crystal & space group & system & functional & remark & result & experimental value \\
\hline
B1 CaS & - & - & PBE+D3 & - & mean electronic dielectric constant ε∞ 5.037; n_avg (long-wavelength limit, mean over directions) 2.244; birefringence Δn (ne − no) 0.000 & - \\
TiO2 & P6222 & +2% biaxial strain in the (10-10) plane & PBE & - & mean electronic dielectric constant ε∞ 3.675; n_avg (long-wavelength limit, mean over directions) 1.917 & unstrained TiO2 (anatase, I41/amd): refractive index 2.554 (at 589 nm); unstrained TiO2 (rutile, P42/mnm): electronic permittivity 7.3 (square of refractive index) \\
Cu3AgO2 & #166 & - & PBEsol & doubtful & mean electronic dielectric constant ε∞ 9.503; n_avg (long-wavelength limit, mean over directions) 3.083 & - \\
Al3ScO6 & #164 & - & LDA & - & mean electronic dielectric constant ε∞ 3.730 & - \\
AlKF4 & #119 & under +3% shear between [100] and [001] & r2SCAN+D4 & - & mean electronic dielectric constant ε∞ 1.770 & - \\
CaBr2 & #58 & lattice fixed to that of CaCl2 & PBEsol & - & mean electronic dielectric constant ε∞ 3.679; n_avg (long-wavelength limit, mean over directions) 1.918 & - \\
GaAlSc3N5 & #44 & under biaxial strain of +2.25% in the (010) plane, other dimensions fixed & PBE & doubtful & mean electronic dielectric constant ε∞ 9.218; n_avg (long-wavelength limit, mean over directions) 3.036 & - \\
Sn3PtS7Se & R3m & +0.5% uniaxial strain along [0001] & r2SCAN & doubtful & mean electronic dielectric constant ε∞ 7.311; n_avg (long-wavelength limit, mean over directions) 2.704 & - \\